First-principles data

crystal & symmetry & system & functional & remark & result \\
\hline
SnSr3Ge2F18 & Immm, no. 71 & - & HSE06 & - & density 3.073 g/cm³; mean distance to the nearest neighbour 1.921 Å; lattice constant a 6.033 Å; lattice constant b 8.570 Å; lattice constant c 18.16 Å; mean distance from Sn to its 6 nearest neighbours 1.964 Å \\
PdPb2Cl6 & P2_1/c, no. 14 & (0 0 1)-oriented surface, 16.1 Å film & PBEsol & - & electron affinity 4.72 eV \\
MnTiGe & Ima2, no. 46 & scandium atom occupying a titanium lattice site (11-fold site), 1 in 12 & PBEsol & - & density of states within about 0.4 eV of the Fermi level 0.753 states/eV per atom; spin polarisation near the Fermi level -31.82 %; net spin moment of the cell 15.46 μB; largest spin moment on one atom 2.048 μB \\
HfCuTlS3 & Cmcm, no. 63 & (1 1 0)-oriented surface, 7.1 Å film & PBEsol & - & theoretical smallest direct gap 1.367 eV \\
hexagonal LiO & P63/mmc & Cu substituting for Li (site 2 of 2), 6.25% Cu & r2SCAN+rVV10 & - & largest spin moment on one atom 0.184 μB \\
BeLi2Ge & Imm2, no. 44 & - & r2SCAN & - & volume 12.3 Å³ per atom \\
WYO4 & Cmmm, no. 65 & - & HSE06 & doubtful: it includes the strain energy of another functional's geometry & formation energy -2.61 eV per atom \\
Cs2YbCl4 & I4/mmm & (100) surface, 5.3 Å film & HISS & - & theoretical band gap 3.44 eV \\
CuNi3Y2 & P6_3/mmc, no. 194 & - & PBEsol & without LO-TO splitting & highest zone-center phonon frequency 248 cm⁻¹ \\
Sn7Ge9 & P3m1, no. 156 & neutral tin monovacancy (site 2 of 7), 48-atom cell, Ge-rich & PBEsol & doubtful & formation energy 2.17 eV \\
CsCl-type RhIn & Pm-3m & Si substituting for In, 12.5% Si & LDA & - & density of states within about 0.4 eV of the Fermi level 0.572 states/eV per atom \\
Cu3Pd & I4/mmm, no. 139 & (1 0 0)-oriented surface, 3.7 Å film & HSE06 & doubtful: it includes the strain energy of another functional's geometry & surface energy 1.48 J/m² \\
IrCuS2 & R-3m, no. 166 & (11-20)-oriented surface, 10.7 Å film & HSE12s & - & ionization potential 5.83 eV \\
Ru2Co2NiSi10 & C2/m & - & r2SCAN & - & theoretical band gap 0.00 eV \\
GaPd2Y2 & P4/mbm, no. 127 & (1 0 1)-oriented surface, 11.5 Å film & r2SCAN & - & mean distance to the nearest neighbour 2.728 Å; distance between the film's outermost nuclei 10.71 Å; shortest distance between two atoms 2.530 Å \\
Al4Np & Imma, no. 74 & indium atom occupying an aluminum lattice site (11-fold site), 12.5% In & r2SCAN & not the ground state & density of states within about 0.4 eV of the Fermi level 0.519 states/eV per atom; spin polarisation near the Fermi level 24.43 %; net spin moment of the cell 8.034 μB; largest spin moment on one atom 3.732 μB \\